First-principles data

InGa5B2P8 (R3m), +1.6% uniaxial strain along [0001], other dimensions held / DFT-HSE06 / computed smallest direct gap: 0.823 eV
hexagonal NbCoGa (P-62m, no. 189) / SevenNet-0 (machine-learned potential) (remark: doubtful: it relaxed to a cell whose proportions differ from the given one's by over 8%) / formation energy: -0.3 eV/atom
monoclinic Fe4Co4SiGe3 (Cc, no. 9) / PET-OMat-S (machine-learned potential) / volume: 12 Å³/atom
Co2PtNiN (P4/mmm), at 10 GPa / DFT-HSE06 / net magnetic moment: 1.0 μB/atom
trigonal Hf2Pd3Si4 (P-3m1, no. 164), in the unit cell of Hf2Ni3Si4 / AM05 / density of states within about 0.2 eV of the Fermi level: 0.333 states/eV per atom
theta-Al2O3, strained +2.25% in shear between [100] and [010] / WC / computed smallest direct gap: 4.717 eV; vs experimental value: unstrained Al2O3 (α, R-3c): band gap = 8.7 eV (single crystal)
HfTiP (P-62m) / DFT-r2SCAN / lattice constant a: 6.770 Å / lattice constant c: 3.618 Å / density: 8.925 g/cm³ / mean distance to the nearest neighbour: 2.584 Å / shortest distance from Hf to its first shell of neighbours: 2.733 Å / longest distance from Hf to its first shell of neighbours: 3.019 Å
NiAu4 (I4/mmm) / DFT-HSE06 / density of states within about 0.2 eV of the Fermi level: 0.324 states/eV per atom